Simulation summary

Hf2ZrS2Se4 (C2/m) by vdW-DF3-opt2 (remark: doubtful: it includes the strain energy of another functional's geometry) -> heat of formation -1.50 eV per atom
Pb3Se2Te (P-3m1) by GGA-PBEsol -> heat of formation -0.48 eV per atom
LiIn5S4Se4 (P-42m) by LDA (remark: doubtful: it includes the strain energy of another functional's geometry) -> heat of formation -0.64 eV per atom
Zn3CdSi4As8 (C2) by MS1 (remark: doubtful: it includes the strain energy of another functional's geometry) -> heat of formation -0.16 eV per atom
VWSn (I4/mmm) by r²SCAN -> heat of formation 0.00 eV per atom
Ti3HfCN3 (Amm2) by GGA-PBEsol -> heat of formation -1.66 eV per atom
Zn4Ga6Al5In (C2/m) by HSE (remark: doubtful: it includes the strain energy of another functional's geometry) -> heat of formation 0.09 eV per atom
NbWSSe3 (Pmn2_1), 2D form, 1L by HSE06+D3(BJ) (remark: doubtful: it includes the strain energy of another functional's geometry) -> heat of formation -0.69 eV per atom
MnFe2Ni2 (R-3m) by BEEF-vdW (remark: doubtful: it includes the strain energy of another functional's geometry) -> heat of formation 0.07 eV per atom
Ca2AgGaSe4 (I-42m) by PET-OMat-S (machine-learned potential) -> heat of formation -1.08 eV per atom
Ge3C2 (Imm2) by LDA (remark: doubtful: it includes the strain energy of another functional's geometry) -> heat of formation 0.54 eV per atom
Sc3Cu3SeS5 (P31m) by HSE -> heat of formation -1.48 eV per atom